Crystal & Space group & System & Theory & Adsorption energy of atomic nitrogen at the GGA-RPBE level [eV] \\
\hline
Zr2Ti2Co2Ga5 & P2/m & (001) surface, slab: large & RPBE & -1.17 \\
Mn4FeAl5 & P4/mmm & (103) surface & RPBE & -0.81 \\